Calculated properties

Crystal  Symmetry  System  Method  Remark  Result
CoFeSi  #164  -  r²SCAN  -  net moment 1.0 μB/atom
AsGe₂Hg₂P₃  #5  -  r²SCAN  -  field gradient Vzz (Hg) 11.8 ×10²¹ V/m²; field gradient's asymmetry (Hg) 0.18; quadrupole coupling size (Hg) 110 MHz; highest NQR line (Hg) 55.4 MHz
IrTe₄W  #8  -  r2SCAN+rVV10  -  field gradient Vzz (Ir) 11.7 ×10²¹ V/m²; field gradient's asymmetry (Ir) 0.06; quadrupole coupling size (Ir) 230 MHz; highest NQR line (Ir) 115 MHz
Zr4IrGa  P4/mcc  -  r²SCAN  -  field gradient Vzz (Ir) -26.6 ×10²¹ V/m²; field gradient's asymmetry (Ir) 0.00
X1-LSO  -  neutral Si vacancy defect, μ_Si at the Si-rich limit  r²SCAN  -  defect formation energy 12.6 eV
gamma′-Co₃Ti  -  -  r²SCAN  has imaginary modes  most imaginary phonon frequency -190 cm-1; highest phonon frequency 302 cm-1
Fe₂Pt₉Ta  #123  -  r2SCAN + SOC  -  orbital moments (spins along a, Fe) 0.069 μB; orbital moments (spins along b, Fe) 0.066 μB
Cu₂Ga₂IrPdTi₂  #115  -  r²SCAN  -  quadrupole coupling size (Ir) 21.7 MHz; highest NQR line (Ir) 10.9 MHz
Ce₃K₄MnSe₈  #166  -  HSE06  -  calculated band gap 1.2 eV
P₂S₇Zn₂  #5  -  r²SCAN  -  rms displacement at 298 K (Zn, a) 0.118 Å; rms displacement at 298 K (Zn, b) 0.116 Å; rms displacement at 298 K (Zn, c) 0.118 Å; rms displacement at 298 K (P, a) 0.094 Å; rms displacement at 298 K (P, b) 0.098 Å; rms displacement at 298 K (P, c) 0.092 Å
Ni2Ir  C2/m  -  r²SCAN  -  field gradient Vzz (Ir) -5.03 ×10²¹ V/m²; field gradient's asymmetry (Ir) 0.69; quadrupole coupling size (Ir) 99.3 MHz; highest NQR line (Ir) 53.4 MHz
In₂Mg₃Se₆  #146  -  r2SCAN+rVV10 and r2SCAN  -  hole polaron mass 1.6 m_e
CmRhIr  Imma  -  r²SCAN  -  field gradient Vzz (Ir) -21.2 ×10²¹ V/m²; field gradient's asymmetry (Ir) 0.17; quadrupole coupling size (Ir) 419 MHz; highest NQR line (Ir) 210 MHz
Y8PdS3  P63mc  -  r2SCAN+rVV10  -  field gradient Vzz (S) -1.38 ×10²¹ V/m²; field gradient's asymmetry (S) 0.95; quadrupole coupling size (S) 2.31 MHz; highest NQR line (S) 1.32 MHz
Ir₂SrZn₅  #71  iridium-193 Mössbauer spectra  r²SCAN  -  quadrupole splitting (Ir) 0.99 mm/s; field gradient Vzz (Ir) 6.15 ×10²¹ V/m²; field gradient's asymmetry (Ir) 0.51
Ir₂LaRh  #166  iridium-193 Mössbauer spectra  r²SCAN  -  quadrupole splitting (Ir) -2.90 mm/s; field gradient Vzz (Ir) -18.7 ×10²¹ V/m²; field gradient's asymmetry (Ir) 0.19
Ge₂H₄Rb₃  #15  -  r2SCAN+rVV10  -  nearest neighbours (Ge–H) 1.61 Å; nearest neighbours (Rb–H) 2.78 Å
BiCrO₈P₂  #164  -  r2SCAN + SOC  -  orbital moments (spins along [−0.04 −0.08 1], Cr) -0.027 μB
Ga₄Pd₂Pt₂Sr₃  #164  -  r²SCAN  -  field gradient Vzz (Pt) 21.8 ×10²¹ V/m²; field gradient's asymmetry (Pt) 0.00
Co₂Ga₂Y  #139  -  r²SCAN  -  elastic constant (C44) 37.8 GPa
AuLa₃Mg₃Pd₂  #189  gold-197 Mössbauer spectra  r²SCAN  -  quadrupole splitting (Au) 0.41 mm/s; field gradient Vzz (Au) 3.91 ×10²¹ V/m²; field gradient's asymmetry (Au) 0.00
Ag₄AuF  #123  -  r²SCAN  -  daylight through a 10 nm film 54 %
Cs₂F₆Hg  #186  -  r²SCAN  -  field gradient Vzz (Hg) 2.01 ×10²¹ V/m²; field gradient's asymmetry (Hg) 0.01; quadrupole coupling size (Hg) 18.8 MHz; highest NQR line (Hg) 9.41 MHz
Ag3VO4  C2/c  -  r2SCAN + SOC  The undoped crystal's own electrons and holes change the coefficient by 10 μV/K or more up to 10¹⁸ per cm³ at 900 K, and the second set's often at heavier doping and lower temperature too. Those values hang on the gap, and on giving electrons and holes the same relaxation time. r2SCAN usually makes a gap too narrow. HSE06 gives these bands a gap of 2.03 eV  undoped Seebeck coefficient (best conducting, 900 K) -23 μV/K; undoped Seebeck coefficient (third, 600 K) 21 μV/K
CdCl₆Ir  #5  -  r2SCAN+rVV10  -  field gradient Vzz (Ir) 11.4 ×10²¹ V/m²; field gradient's asymmetry (Ir) 0.02; quadrupole coupling size (Ir) 225 MHz; highest NQR line (Ir) 112 MHz
Zn3(AsO4)2  P21/c  Co on Zn's site, site 2a at 0 0 0, in the growth that favours it most  r2SCAN with HSE06 band edges  further charges may be stable  formation energy with Fermi level in mid gap 0.25 eV
La3Ag2Au  Cmmm  -  r²SCAN  -  field gradient Vzz (Au) -5.35 ×10²¹ V/m²; field gradient's asymmetry (Au) 0.52; quadrupole coupling size (Au) 70.8 MHz; highest NQR line (Au) 37.0 MHz
MgTi2Ir2  P4/mbm  -  r²SCAN  -  field gradient Vzz (Ir) 6.80 ×10²¹ V/m²; field gradient's asymmetry (Ir) 0.95; quadrupole coupling size (Ir) 134 MHz; highest NQR line (Ir) 76.5 MHz
Al₂Ba₂Pt  #166  -  r²SCAN  -  net moment 0.0 μB/atom
ZnInGaO₄ (indium gallium zinc oxide)  #160  substitutional Ti on the Zn site  DD-RSH-CAM  further charges may be stable; this method failed its lab check on such levels  transition level below conduction band (+2/+1) 0.36 eV
Al₂AuCuO₄  #187  -  r2SCAN + SOC  The undoped crystal's own electrons and holes change the coefficient by 10 μV/K or more up to 10¹⁸ per cm³ at 900 K, and the second set's often at heavier doping and lower temperature too. Those values hang on the gap, and on giving electrons and holes the same relaxation time. r2SCAN usually makes a gap too narrow. HSE06 gives these bands a gap of 2.11 eV  undoped Seebeck coefficient with scattering by density of states (600 K) -830 μV/K
a-Hf₃₃.₃₃O₆₆.₆₇ (at.%)  -  Ag at an interstitial site, average over sites  HSE06  this method failed its lab check; a learned potential made the glass; only 1 of 6 sites gave a value  effective correlation energy U (charge +2) -0.19 eV